SiO$_{2}$(101) (α-cristobalite, single SiOH: 4.9 nm⁻²), surface O atom (bonded to Si, and to Ga of the adsorbate; 0.3 Å below the adsorbate-free surface's top heavy atom) beside the adsorbed product of the step Ga-O-H* + Hf(NMe2)4 → Ga-O-Hf(NMe2)3* + HNMe2 (earlier: GaMe3 binds at O-H and loses Me as CH4, then H2O replaces the grafted group's Me with OH, releasing CH4 (twice)), surface concentration Γ = 0.61 nm⁻² | r²SCAN ΔSCF on r²SCAN+rVV10 geometries (remark: its lab check passed, but had no case like this; the product may have lower forms) | oxygen 1s ionisation energy referred to the adsorbate-free surface's vacuum level after calibration against a single measured line 536.88 eV | O 1s binding energy shift relative to the substrate peak -1.10 eV | ΔBE_initial(O 1s) vs. substrate peak -0.64 eV | final-state contribution to the O 1s core-level shift relative to the substrate peak -0.46 eV